DFT results

| Compound | Space group | Method | Result |
|---|---|---|---|
| orthorhombic RbMnI₃ (rubidium manganese iodide) | Imma, No. 74 | r²SCAN | E_form -1.15 eV atom⁻¹ |
| orthorhombic RbAlCl₄ (rubidium aluminum chloride) | Pnma, No. 62 | r²SCAN+rVV10 | E_form -2.10 eV atom⁻¹ |
| triclinic NbSiS₂Br₆ | P1̄, No. 2 | r²SCAN+D4 | average volume per atom 31.1 Å3/atom |
| trigonal Ag₂CdSe₂ (silver cadmium selenide) | P3̄m1, No. 164 | r²SCAN+rVV10 | bulk elastic modulus 72 GPa |
| tetragonal VTcB₂ (vanadium technetium boride) | I4₁md, No. 109 | r²SCAN | E_form -0.69 eV atom⁻¹ |
| cubic intermetallic YPt₄Cd | F4̄3m, No. 216 | r²SCAN | average volume per atom 18.0 Å3/atom |
| monoclinic LaBi(BO₃)₂ | Pc, No. 7 | GGA-PBE | average volume per atom 12.7 Å3/atom |
| orthorhombic LiB₆ (lithium boride) | Cmmm, No. 65 | GGA-PBE | bulk elastic modulus 181 GPa |
| monoclinic LiFeS₂ (lithium iron sulfide) | Cm, No. 8 | r²SCAN | site magnetic moment (max.) 3.46 μ_B; μ_0M_s 0.00 T; energy of the lowest non-ferromagnetic order relative to the ferromagnetic state -250 meV per magnetic atom |
| antifluorite K₂PtBr₆ | - | r²SCAN+D3 | magnetic moment per atom 0.00 Bohr magnetons per atom |
| orthorhombic intermetallic Lu₂MnPt₂ | Cmce, No. 64 | r²SCAN | average volume per atom 20.0 Å3/atom |
| tetragonal intermetallic HfZrAuZn | P4/nmm, No. 129 | r²SCAN | site magnetic moment (max.) 0.43 μ_B; μ_0M_s 0.00 T; unsigned degree of spin polarisation at EF 0.0 %; energy of the lowest non-ferromagnetic order relative to the ferromagnetic state -12.5 meV per magnetic atom |
| hexagonal KCr₂SbO₆ | P6₃22, No. 182 | r²SCAN | E_form -1.64 eV atom⁻¹ |
| SrSc4HfN6 | P-3m1 | r²SCAN | theoretical density 5.87 g/cm^3; formation energy with respect to competing phases 96 meV per atom; cohesive energy 6.31 eV atom⁻¹ |
| orthorhombic intermetallic SmBi₂ | Cmcm, No. 63 | r²SCAN | E_form -0.71 eV atom⁻¹ |
| NaZrAsSe | R3m | HSE | E_form -1.23 eV atom⁻¹ |
| tetragonal PbPtBr₆ (lead platinum bromide) | P4₂/m, No. 84 | HSE | computed bandgap 2.33 eV |
| γ-UO₂(OH)₂ | - | r²SCAN+rVV10 | magnetic moment per atom 0.00 Bohr magnetons per atom |
| trigonal AgScP₂Se₆ | P3̄1c, No. 163 | r²SCAN | average volume per atom 25.6 Å3/atom |
| Sc2O(OH)2Br2·H2O | P-1 | r²SCAN+rVV10 | average volume per atom 13.7 Å3/atom |
| rhombohedral Cs₂SnI₃Cl₃ | R3m, No. 160 | r²SCAN | average volume per atom 40.7 Å3/atom |
| tetragonal RbMnN (rubidium manganese nitride) | P4/nmm, No. 129 | r²SCAN+rVV10 | average volume per atom 22.9 Å3/atom |
| RhIrO4 | P-421m | r²SCAN | average volume per atom 10.5 Å3/atom |
| MgPH2Br | P2221 | r²SCAN | magnetic moment per atom 0.00 Bohr magnetons per atom |